Computed values

Task: estimate the DFT-r2SCAN result for a (100)-oriented surface of Cs2NiBr5 in I4mm (d_slab = 11.3 Å).
Answer: ionization potential 6.25 eV

Task: estimate the vdW-DF2 result for the (110) surface of Fr2RbLuF6 in Fm-3m (10.2 Å film).
Answer: ionization potential 6.81 eV

Task: estimate the DFT-PBEsol result for the (100) surface of Ge3Si2C in I-4m2 (5.5 Å film, hydrogen-capped).
Answer: ionization potential 4.09 eV

Task: estimate the HISS result for a (100)-oriented surface of RbLi2F3 in Immm (d_slab = 7.7 Å).
Answer: ionization potential 9.17 eV

Q: What does HSE06+D3(BJ) give for a sheet of InGaSe3 in P21/m (1 layer) (remark: doubtful)?
A: The ionization potential is 6.35 eV.

Task: estimate the DFT (LDA) result for a (100)-oriented surface of B5N4P in I-4 (d_slab = 9.0 Å).
Answer: ionization potential 5.47 eV

Task: estimate the SCAN+rVV10 result for the (110) surface of Tl4InBr5 in I4/m (14.6 Å film).
Answer: ionization potential 5.33 eV

Q: What does DFT (LDA) give for a slab cut parallel to the (110) plane of InP (roughly 10 angstroms thick)?
A: The ionization potential is 5.35 eV.

Q: What does HISS give for substitutional bismuth on the platinum site (next to 3 Se and 3 Te) in a sheet of Pt3Se4Te2 (1-in-9 replacement) (remark: doubtful)?
A: The ionization potential is 5.34 eV.

Task: estimate the HISS result for a sheet of SiP in R-3m (2 layers).
Answer: ionization potential 6.13 eV

Task: estimate the r2SCAN+D3(BJ)-ATM result for a neutral germanium-on-sulfur antisite (site 3 of 3) in a sheet of InGeS3 (periodic cell with 30 atoms) (remark: doubtful).
Answer: ionization potential 5.49 eV

Q: What does DFT (LDA) give for a (100)-oriented surface of Ca3HfZr2N6 in C2/m (d_slab = 21.1 Å)?
A: The ionization potential is 3.60 eV.

Q: What does rVV10 give for a sheet of PtSnMoS6 in P312 (1 layer) (remark: doubtful: the cells may differ in a second way, such as a distortion that only some of them made, so their differences needn't come from the stated change)?
A: The ionization potential is 6.13 eV.

Task: estimate the DFT-PBEsol result for the (100) surface of CsRbPdS2 in Imm2 (11.0 Å film).
Answer: ionization potential 2.56 eV

Task: estimate the DFT-HSE06 result for a (110)-oriented surface of La2NSeF in C2/m (d_slab = 15.1 Å).
Answer: ionization potential 4.91 eV

Q: What does DFT-r2SCAN give for a (11-20)-oriented surface of FrICl2 in R-3m (d_slab = 9.5 Å)?
A: The ionization potential is 6.05 eV.